Simulation summary

Compound	Symmetry	Case	Functional	Remark	me* [m0]
ordered MgS0.25Se0.75	Amm2	+2.4% (001) biaxial strain	HSE06 hybrid DFT	-	0.22
C14H8S2	P21/c	at 8 GPa	SCC-DFTB+LJ (tight binding)	-	2.26
Rb2SiH6	Fm-3m	-3% biaxial strain in the (111) plane	mTASK	-	0.48
rock-salt NaF	-	+1.6% (001) biaxial strain	DFT (PBEsol)	-	0.56
hexachlorobenzene (C6Cl6)	-	+1% (100) biaxial strain	HSE06+D3	doubtful	3.67
SrPb2Te3	P-3m1	-	r²SCAN+SOC	-	0.13
Sc2PAlO6	R3	-	DFT (PBEsol)	doubtful	3.14
In2Sc3GaN6	Pm	-	WC	-	0.22